{"compound": "GaGeBi", "space_group": "R-3m", "method": "DFT-r2SCAN", "density [g/cm³]": 6.708, "mean distance to the nearest neighbour [Å]": 2.580, "lattice constant a [Å]": 4.325, "lattice constant c [Å]": 32.20, "mean distance from the Bi site to its 4 nearest neighbours [Å]": 2.720}